Calculated properties

MoPt2Te6 [C2/m] was studied in MGGAC, where its density of states within about 0.2 eV of the Fermi energy equals 0.240 states/eV per atom, its spin polarization near the Fermi level equals 27.56 % and its maximum site-projected spin moment equals 2.332 μB. Within WC, MoCo4Al5 [P4/mmm] (-2% biaxial strain in the (100) plane) (remark: doubtful: the average over energy may be far from the value at the Fermi level itself, and can even change the other way) is found to have a density of states within about 0.2 eV of the Fermi energy of 0.608 states/eV per atom. Within DFT (PBEsol), cubic VPd3 [Pm-3m] (+0.5% biaxial strain in the (001) plane) is found to have a density of states within about 0.2 eV of the Fermi energy of 1.173 states/eV per atom, a spin polarization near the Fermi level of 88.43 %, a maximum site-projected spin moment of 1.275 μB, an elastic strain energy of 0.544 meV per atom and a mean in-plane stress σ∥ (positive = tensile) of 1.382 GPa. Within r2SCAN+rVV10, tetragonal Sc2Ti2PSb [I4mm] is found to have a density of states within about 0.2 eV of the Fermi energy of 0.947 states/eV per atom. Within DFT (r2SCAN), hexagonal LaYNi4Ga2 [P-6m2] is found to have a density of states within about 0.2 eV of the Fermi energy of 0.607 states/eV per atom. Within rev-vdW-DF2, monoclinic MnRuBr6 [C2/m] is found to have a density of states within about 0.2 eV of the Fermi energy of 0.753 states/eV per atom, a spin polarization near the Fermi level of -16.31 % and a maximum site-projected spin moment of 3.886 μB. NiAs-type niobium(II) sulfide (+3% uniaxial strain along [1-100], other dimensions held) was studied in WC, where its density of states within about 0.2 eV of the Fermi energy equals 0.683 states/eV per atom and its Fermi-surface average of vF equals 5.062 10⁵ m/s. Within hybrid DFT (HSE06), orthorhombic Pd6CoAl2 [Fmmm] (remark: not the ground state) is found to have a density of states within about 0.2 eV of the Fermi energy of 0.228 states/eV per atom, a spin polarization near the Fermi level of 8.27 % and a maximum site-projected spin moment of 2.503 μB. ZrPd7 [Fm-3m] (at 3 GPa) was studied in DFT (PBEsol), where its density of states within about 0.2 eV of the Fermi energy equals 0.825 states/eV per atom, its GH equals 72.80 GPa, its aggregate Young's modulus Y (VRH) equals 196.1 GPa, its second-order elastic constant C11 equals 266.0 GPa, its second-order elastic constant C12 equals 187.3 GPa and its second-order elastic constant C44 equals 109.8 GPa. trigonal NbVI6 [P-31m] (+0.75% uniaxial strain along [11-20]) was studied in DFT-LDA, where its density of states within about 0.2 eV of the Fermi energy equals 0.786 states/eV per atom, its spin polarization near the Fermi level equals 69.87 % and its maximum site-projected spin moment equals 2.263 μB. monoclinic MnCo6 [C2/m] was studied in DFT (r2SCAN), where its density of states within about 0.2 eV of the Fermi energy equals 0.602 states/eV per atom, its spin polarization near the Fermi level equals -54.23 % and its maximum site-projected spin moment equals 3.202 μB. tetragonal RhCuPt3 [I4mm] was studied in DFT (r2SCAN), where its density of states within about 0.2 eV of the Fermi energy equals 0.679 states/eV per atom. trigonal Sn3S2Te4 [P3m1] (on the lattice of Zr3S2Te4) was studied in HSE06+D3(BJ), where its density of states within about 0.2 eV of the Fermi energy equals 0.173 states/eV per atom. Within DFT (r2SCAN), rhombohedral Ga3AlBSb5 [R3m] is found to have a density of states within about 0.2 eV of the Fermi energy of 0.030 states/eV per atom, a GH of 36.65 GPa, an aggregate Young's modulus Y (VRH) of 91.03 GPa, a second-order elastic constant C11 of 107.9 GPa, a second-order elastic constant C12 of 34.47 GPa and a second-order elastic constant C13 of 28.61 GPa. monoclinic Zr2Ta2C3 [C2/m] (at 1.5 GPa) was studied in vdW-DF-cx, where its density of states within about 0.2 eV of the Fermi energy equals 0.290 states/eV per atom. tetragonal Sr2IrPtSi2 [P-4m2] (+5.4% shear strain between [100] and [001]) was studied in rSCAN, where its density of states within about 0.2 eV of the Fermi energy equals 0.301 states/eV per atom.